| Formula | Space group | System | Theory | Remark | ρ [g cm⁻³] | Mean nearest-neighbour distance [Å] | Smallest first-neighbour distance of manganese [Å] | First-shell Mn bond distance (max.) [Å] | Strain component in the direction normal to (001) [%] | lab value |
|---|---|---|---|---|---|---|---|---|---|---|
| cubic Mn₃Ga | No. 225 | biaxial ε_∥ = +1%, (001) plane | DFT-PBE | not the ground state | 8.162 | 2.494 | 2.494 | 2.494 | -1.675 | unstrained Mn3Ga (tetragonal, I4/mmm): density = 7184 kg/m³, or 7.184 g/cm³ (300 K, from X-ray cell) |